Calculated properties

Q: What does SevenNet-0 (machine-learned potential) give for In2YGdO6 [Cm] (remark: doubtful: the cell and its end members may not have kept one structure)?
A: The energy of mixing from GdInO3 and YInO3 in the C2/m structure is 0.790 meV/atom.